Calculated properties

When rhombohedral CS₄Sc₈ in R3̄m, no. 166 is calculated with r2SCAN meta-GGA, the L* is 74, the CIE a* is -2, the CIELAB b* is 11 and the C* value in CIELAB color space is 11.
When orthorhombic B₂MoSc in Pmc2₁, no. 26 is calculated with r2SCAN meta-GGA, the L* is 73, the CIE a* is 4, the CIELAB b* is 0.00 and the C* value in CIELAB color space is 4.
When monoclinic Ga₄In₃Mg in C2/m, no. 12 is calculated with r2SCAN meta-GGA, the L* is 94, the CIE a* is 0.00, the CIELAB b* is -1 and the C* value in CIELAB color space is 1.
We ran r2SCAN meta-GGA on cubic Cu₄F₁₂Li₃ in Im3̄, no. 204 and found that its L* is 22, its CIE a* is -13, its CIELAB b* is 5 and its C* value in CIELAB color space is 14.
We ran r2SCAN meta-GGA on Zr2RhAs in Amm2 and found that its L* is 79, its CIE a* is -1, its CIELAB b* is 0.00 and its C* value in CIELAB color space is 1.
When tetragonal MoPt₆Zn in P4/mmm, no. 123 is calculated with r2SCAN meta-GGA, the L* is 86, the CIE a* is 1, the CIELAB b* is -2 and the C* value in CIELAB color space is 2.
When cubic InPdSn in F4̄3m, no. 216 is calculated with r2SCAN meta-GGA, the L* is 84, the CIE a* is -2, the CIELAB b* is -10 and the C* value in CIELAB color space is 10.
We ran r2SCAN meta-GGA on tetragonal NiPd₄Zn₃ in P4/mmm, no. 123 and found that its L* is 81, its CIE a* is -1, its CIELAB b* is 2 and its C* value in CIELAB color space is 2.
We ran r2SCAN meta-GGA on Y6PdAu5 in Cmmm and found that its L* is 68, its CIE a* is 10, its CIELAB b* is 15 and its C* value in CIELAB color space is 17.
We ran r2SCAN meta-GGA on orthorhombic Au₂Ga₇Y₃ in Cmmm, no. 65 and found that its L* is 81, its CIE a* is -1, its CIELAB b* is 2 and its C* value in CIELAB color space is 2.
We ran r2SCAN meta-GGA on EuOsIrSi2 in I-4m2 and found that its L* is 70, its CIE a* is 0.00, its CIELAB b* is 2 and its C* value in CIELAB color space is 2.
When hexagonal BaLa₃S₄ in P6₃/mmc, no. 194 is calculated with r2SCAN+rVV10, the L* is 45, the CIE a* is 26, the CIELAB b* is 3 and the C* value in CIELAB color space is 27.
When Nb5Ni4As4 in I4/m is calculated with r2SCAN meta-GGA, the L* is 77, the CIE a* is 0.00, the CIELAB b* is 2 and the C* value in CIELAB color space is 2.
When HfTi2Ni in P4/mmm is calculated with r2SCAN meta-GGA, the L* is 79, the CIE a* is 4, the CIELAB b* is 8 and the C* value in CIELAB color space is 9.
We ran r2SCAN meta-GGA on IrZnGa4 in I4/mcm and found that its L* is 74, its CIE a* is 8, its CIELAB b* is 2 and its C* value in CIELAB color space is 8.
When rhombohedral AgMg₃Zn₈ in R3m, no. 160 is calculated with r2SCAN meta-GGA, the L* is 90, the CIE a* is -1, the CIELAB b* is -1 and the C* value in CIELAB color space is 1.